Calculated properties

## Pd3Ag7 in P-1, Pt_Ag center (site 3 of 4), sublattice concentration 1/21
DFT-PBEsol results
electronic DOS in a window of about ±0.4 eV centered on the Fermi energy: 0.342 states/eV per atom

## Au3In4Sb2 in P3m1, In_i^0 center, periodic cell with 36 atoms
r2SCAN+D4 results
electronic DOS in a window of about ±0.4 eV centered on the Fermi energy: 0.315 states/eV per atom

## Co4Ni2Cu in P3m1
SevenNet-0 (machine-learned potential) results
formation energy from the elements: 0.03 eV atom⁻¹

## Ta2AlO6 in P42/mnm
DFT (r2SCAN) results
formation energy from the elements: -3.05 eV atom⁻¹

## Ti3V3C5N in P4/mmm
PBEsol+DMFT results
maximum PM-phase persistent d-shell moment: 0.424 μB
maximum instantaneous local moment of a d shell: 1.785 μB

## TiCo2Ge in Fm-3m
DFT-PBEsol results
electronic DOS in a window of about ±0.2 eV centered on the Fermi energy: 0.423 states/eV per atom
Fermi-surface average of vF: 2.570 10⁵ m/s
spin polarization near the Fermi level: 22.38 %
maximum local spin moment: 1.006 μB

## HfScNbB6 in P-6m2
OFR2 results
formation energy from the elements: -0.97 eV atom⁻¹

## CaY2Au2AgIn3 in Imm2
DFT (r2SCAN) results
a: 7.802 Å
b-axis length: 13.56 Å
length of lattice vector c: 7.844 Å
density ρ: 8.519 g/cc
⟨dNN⟩: 2.929 Å
average distance between Ag and its 9 nearest neighbours: 2.952 Å

## Sb6S4Se2Te3 in Cm, 2D slab, 2-layer
r2SCAN+D3(BJ) results
remark: doubtful
electron affinity χ: 4.31 eV

## TiAu2Zn2 (001) in Cmcm, 4.3 Å slab
BEEF-vdW results
electronic DOS in a window of about ±0.2 eV centered on the Fermi energy: 0.877 states/eV per atom

## AlB5N6 (100) in C2, 7.9 Å slab
DFT-PBEsol results
calculated min. direct gap: 2.023 eV

## PdCu3 in P63/mmc
BEEF-vdW results
remark: doubtful: it includes the strain energy of another functional's geometry
formation energy from the elements: -0.07 eV atom⁻¹

## CoPtNi3Al3 in P4mm, Ni_Co^0 center, periodic cell with 32 atoms
DFT (r2SCAN) results
electronic DOS in a window of about ±0.4 eV centered on the Fermi energy: 0.670 states/eV per atom

## CaZnCdTeO6 in R3
DFT-PBEsol results
average high-frequency dielectric constant: 4.333
zero-frequency electronic refractive index (directional average): 2.082

## ZrCu3 (0001) in P63/mmc, 8.4 Å slab
optB88-vdW results
E_vac − EF: 4.03 eV

## ScRhPtIn, (100)-oriented slab, roughly 11 Å in thickness, outermost In sites occupied by Sn
DFT (r2SCAN) results
remark: doubtful
electronic DOS in a window of about ±0.2 eV centered on the Fermi energy: 0.433 states/eV per atom